| crystal | symmetry | functional | formation energy [eV per atom] |
|---|---|---|---|
| NbPrBa₂O₆ | P2₁/c, #14 | DFT-r2SCAN | -3.27 |
| GdNiPb | Pnma | DFT-r2SCAN | -0.46 |
| AuLaO₂ | R3̄m, #166 | DFT-r2SCAN | -2.38 |
| Nb₂Ta₄Si₃ | I4/mcm, #140 | DFT-PBE | -0.57 |
| ordered K₀.₅Na₀.₅NiF₃ | Cmcm, #63 | DFT-r2SCAN | -2.59 |
| CrSrCl₄ | I4/mcm, #140 | r²SCAN+U+rVV10 | -2.08 |
| AgLuSe₂ | P2₁2₁2₁, #19 | r²SCAN+D4 | -1.35 |
| Al₂CdNa₂Te₅ | C2, #5 | HSEsol | -0.69 |